{"compound": "orthorhombic Ce2NiN3", "space_group": "Immm", "method": "r2SCAN meta-GGA", "enthalpy of formation [eV per atom]": -1.31}
{"compound": "tetragonal Er2CuGa", "space_group": "P4/mmm", "method": "r2SCAN meta-GGA", "shear modulus μ [GPa]": 43, "modulus of elasticity [GPa]": 108}
{"compound": "tetragonal ordered RbMg0.5Zn0.5F3", "space_group": "P4/mmm", "system": "start: r²SCAN, carriers: holes", "method": "G₀W₀@r²SCAN, with spin-orbit coupling where it matters, averaged at 300 K, over all directions", "average hole effective mass (G0W0) [m_0]": 1.91}
{"compound": "(100) orthorhombic HfFeAl surface", "space_group": "Cmcm", "method": "r2SCAN meta-GGA", "surface energy per unit area [J m⁻²]": 2.26}
{"compound": "(110) orthorhombic BiMg2O4 surface", "space_group": "P2221", "method": "r2SCAN meta-GGA", "surface energy per unit area [J m⁻²]": 0.65}
{"compound": "Nb5Cu", "space_group": "Cmmm", "system": "(112) surface", "method": "r2SCAN meta-GGA", "surface energy per unit area [J m⁻²]": 2.29}
{"compound": "Y11Al20WO48", "space_group": "F222", "method": "r2SCAN meta-GGA", "calculated density [g cm⁻³]": 4.75, "cohesive energy per atom [eV per atom]": 6.73}
{"compound": "monoclinic Na2ZrS3", "space_group": "C2/m", "method": "derived from HSE06, and from the study of self-trapping (r²SCAN, with the carrier's self-interaction removed), with any spin-orbit correction", "calculated bandgap with any SOC correction, minus the depth of the electron polaron level [eV]": 1.93}
{"compound": "Ba4HfO6", "space_group": "R-3c", "system": "interstitial N", "method": "r2SCAN meta-GGA", "total magnetic moment of the cell with one extra N atom relative to the pristine cell [Bohr magnetons]": 1}
{"compound": "(100) beta-ZnP2 surface", "space_group": "P21/c", "method": "r2SCAN meta-GGA", "surface energy per unit area [J m⁻²]": 0.60}
{"compound": "hexagonal ThNi2Al3", "space_group": "P6/mmm", "method": "r2SCAN meta-GGA", "magnetic moment [Bohr magnetons per atom]": 0.00}
{"compound": "Mg7Pd2Ga2", "space_group": "C2/m", "system": "(001) surface", "method": "r2SCAN meta-GGA", "remark": "on (001), next to Ga and Mg", "r2SCAN activation energy for H2 dissociation from the gas phase [eV]": 0.588, "r2SCAN saddle-point energy for H2 dissociation [eV]": 0.59}